Simulation summary

| compound | symmetry | system | method | formation energy [eV/atom] | observed |
|---|---|---|---|---|---|
| orthorhombic Li3Co2TaO6 | Fddd | - | r2SCAN+U | -2.26 | - |
| hexagonal Sr2GeTcO6 | P63/mmc | - | r2SCAN | -2.39 | - |
| TiV2S4 | C2/m | - | PBEsol | -1.24 | - |
| trigonal ScSeI | P3m1 | - | r2SCAN+rVV10 | -1.70 | - |
| hexagonal SiP | P63/mmc | - | r2SCAN+rVV10 | -0.17 | SiP (Cmc21): formation enthalpy -62 kJ/mol, or -0.321 eV/atom (298 K, relative to white phosphorus) |
| rhombohedral Mo4CrB14 | R-3m | spin-unpolarized | PBE | -0.30 | - |
| rhombohedral InZrTe2 | R-3m | - | r2SCAN+rVV10 | -0.69 | - |
| Hg2MoO4 | P2/c | - | r2SCAN+rVV10 | -1.35 | - |
| tetragonal InOsO4 | I41md | - | r2SCAN | -1.38 | - |
| rhombohedral RbAuF6 | R-3 | - | r2SCAN+rVV10 | -1.74 | - |
| rhombohedral W2MoN2 | R-3m | - | r2SCAN | -0.37 | - |
| hexagonal Li2AgP | P63/mmc | - | r2SCAN+rVV10 | -0.35 | - |